At the r²SCAN+rVV10 level, I-42d ZnGeAs2(110) on Fm-3m KBr(100), fit 2 shows an interfacial work of separation of 0.195 J m⁻², a shortest interfacial contact distance of 3.49 Å and an interfacial dipole shift of 0.305 eV.

At the r²SCAN+rVV10 level, a cubic CoGa(111)/hexagonal Tm(0001) junction shows an interfacial work of separation of 4.34 J m⁻², a shortest interfacial contact distance of 2.41 Å and a work function of CoGa minus that of Tm of 1.10 eV.

At the r²SCAN+rVV10 level, a tetragonal SrNb4O6(001)/rock-salt MgO(100) junction (remark: this method failed a lab check: work of separation) shows an interfacial work of separation of 1.94 J m⁻².

According to r²SCAN+rVV10, a bcc Ta(100)/orthorhombic MgTi2O5(001) junction (remark: this method failed a lab check: work of separation) has an interfacial work of separation of 2.40 J m⁻².

According to r²SCAN+rVV10, an orthorhombic Rh2S3(100)/monoclinic Ga2O3(100) junction has an interfacial work of separation of 0.545 J m⁻², a shortest interfacial contact distance of 2.56 Å and an interfacial dipole shift of 0.616 eV.

According to r²SCAN+rVV10, a tetragonal TiGa3(001)/hexagonal WS2(0001) junction (remark: this method failed a lab check: work of separation) has an interfacial work of separation of 0.819 J m⁻².

According to r²SCAN+rVV10, a cubic Sc4C3(100)/tetragonal SrO2(001) junction has an interfacial work of separation of 4.86 J m⁻², a shortest interfacial contact distance of 1.39 Å and an interfacial dipole shift of -0.0104 eV.

According to r²SCAN+rVV10, a hexagonal CuAlO2(11-20)/hexagonal AlN(11-20) junction has an interfacial work of separation of 2.10 J m⁻², a shortest interfacial contact distance of 1.88 Å and an interfacial dipole shift of -0.0402 eV.

At the r²SCAN+rVV10 level, a CsCl-type TmTl(111)/chalcopyrite-type CuPN2(100) junction (remark: this method failed a lab check: work of separation) shows an interfacial work of separation of 4.11 J m⁻².

According to r²SCAN+rVV10, a tetragonal AgYTe2(100)/TiO2(100) (P42/mnm) junction has an interfacial work of separation of 0.677 J m⁻², a shortest interfacial contact distance of 2.19 Å and an interfacial dipole shift of 0.375 eV.

At the r²SCAN+rVV10 level, Pnma YAlO3(100) on Fd-3m La2Zr2O7(110), fit 2 shows an interfacial work of separation of 1.25 J m⁻², a shortest interfacial contact distance of 1.94 Å and an interfacial dipole shift of 0.499 eV.

According to r²SCAN+rVV10, a rhombohedral LiRhO2(0001)/tetragonal CuAlS2(101) junction has an interfacial work of separation of 0.514 J m⁻², a shortest interfacial contact distance of 1.86 Å and an interfacial dipole shift of -1.59 eV.